{"compound": "Cs4Np3Si4O17", "space_group": "C2/m, no. 12", "method": "r²SCAN", "splitting between the top valence band and the next same-spin band [eV]": 0.04}
{"compound": "NaMoO(PO4)", "space_group": "C2/c, no. 15", "method": "r²SCAN+U", "splitting between the top valence band and the next same-spin band [eV]": 0.00}
{"compound": "K2Er2NpSe6 (potassium erbium neptunium selenide)", "space_group": "C2/m, no. 12", "method": "r²SCAN+rVV10", "splitting between the top valence band and the next same-spin band [eV]": 0.03}
{"compound": "Ra2YPuO6 (radium yttrium plutonium oxide)", "space_group": "Fm-3m, no. 225", "method": "r²SCAN", "splitting between the top valence band and the next same-spin band [eV]": 0.01}
{"compound": "RbHgRu2O8", "space_group": "C2/m", "method": "r²SCAN", "splitting between the top valence band and the next same-spin band [eV]": 0.17}
{"compound": "Cs2AgCmBr6", "space_group": "Fm-3m, no. 225", "method": "r²SCAN+rVV10", "splitting between the top valence band and the next same-spin band [eV]": 0.00}
{"compound": "LiGaPaBr6 (lithium gallium protactinium bromide)", "space_group": "P-31c, no. 163", "method": "r²SCAN+rVV10", "splitting between the top valence band and the next same-spin band [eV]": 0.00, "ΔE to VB top of opposite spin [eV]": 1.04}
{"compound": "Cu2CoCl4 (copper cobalt chloride)", "space_group": "I-42m, no. 121", "method": "r²SCAN+U", "splitting between the top valence band and the next same-spin band [eV]": 0.00}
{"compound": "Na2Cu2B12O21", "space_group": "C2/c, no. 15", "method": "r²SCAN", "splitting between the top valence band and the next same-spin band [eV]": 0.00}
{"compound": "Ba3CrSn2O9 (barium chromium tin oxide)", "space_group": "C2/m, no. 12", "method": "r²SCAN+U", "splitting between the top valence band and the next same-spin band [eV]": 0.01}
{"compound": "Mn(HF2)2", "space_group": "Fddd", "method": "r²SCAN+U", "splitting between the top valence band and the next same-spin band [eV]": 0.45}
{"compound": "Li3ZrV2Se6 (lithium zirconium vanadium selenide)", "space_group": "C2/m, no. 12", "method": "r²SCAN", "splitting between the top valence band and the next same-spin band [eV]": 0.02}